Calculations on BN [Fmm2] (applied [001]–[010] shear of +5.4%) with HSE06 yield a calculated band gap of 4.73 eV. When unstrained BN (hexagonal, P63/mmc) is measured, the band gap is 6.4 eV (approximate).
Calculations on Ca4SeTe3 [Cmmm] with PBEsol yield a bulk modulus of 43 GPa.